Computed values

Cs₂Na₂OAt₂ (I4/mmm, no. 139) / HSE06 / lowest optical phonon at the zone centre (negative if imaginary): -96.12 cm⁻¹
LaAgOSe (P4/nmm) / PBEsol / lowest optical phonon at the zone centre (negative if imaginary): 46.72 cm⁻¹
NbV₂S₆ (R-3, no. 148) / r²SCAN+rVV10 (remark: doubtful) / lowest optical phonon at the zone centre (negative if imaginary): -248.0 cm⁻¹
TiIrHgAl (F-43m, no. 216) / PBEsol / lowest optical phonon at the zone centre (negative if imaginary): 63.23 cm⁻¹
In₂HfN₂ (R-3m, no. 166) / LDA / lowest optical phonon at the zone centre (negative if imaginary): 30.26 cm⁻¹
Ti₃RuCN₃ (P4mm, no. 99) / PBEsol / lowest optical phonon at the zone centre (negative if imaginary): -80.33 cm⁻¹
Ca₃AlN₃ (P4/mmm, no. 123), +2% strain applied along the [001] axis / WC / lowest optical phonon at the zone centre (negative if imaginary): 117.6 cm⁻¹
V2AuC (R-3m) / PET-OMat-S (machine-learned potential) / lowest optical phonon at the zone centre (negative if imaginary): 75.51 cm⁻¹
RuCo₃Al₄ (P4/mmm, no. 123) / r2SCAN / lowest optical phonon at the zone centre (negative if imaginary): 123.0 cm⁻¹
Rb₂GaScO₄ (P2/m, no. 10) / r²SCAN+D3(BJ) / lowest optical phonon at the zone centre (negative if imaginary): 83.45 cm⁻¹ / mean electronic relative permittivity: 3.776 / long-wavelength refractive index (mean over directions): 1.943
PSF₃ (Pmn2₁, no. 31), external pressure of 1.5 GPa / r²SCAN+D3(BJ) / lowest optical phonon at the zone centre (negative if imaginary): 60.70 cm⁻¹
TaWRu₄Pt₂ (I4/mmm, no. 139) / PBEsol / lowest optical phonon at the zone centre (negative if imaginary): 54.13 cm⁻¹
Ti₂Pt₂GePb (R3m, no. 160) / r2SCAN / lowest optical phonon at the zone centre (negative if imaginary): 73.72 cm⁻¹
Gd₂O₂S (P-3m1, no. 164), using the Er₂O₂S cell parameters / r2SCAN / lowest optical phonon at the zone centre (negative if imaginary): 113.5 cm⁻¹
AlB2-type ZrB2 (P6/mmm), +3% shear strain between [0001] and [1-100] / r2SCAN / lowest optical phonon at the zone centre (negative if imaginary): 431.2 cm⁻¹ / electron-phonon coupling constant λ: 0.127 / electrons' mean free path at 300 K: 46.25 nm
LiCaAs (P4/nmm) / PBEsol / lowest optical phonon at the zone centre (negative if imaginary): -138.4 cm⁻¹ / mean electronic relative permittivity: 7.170 / long-wavelength refractive index (mean over directions): 2.678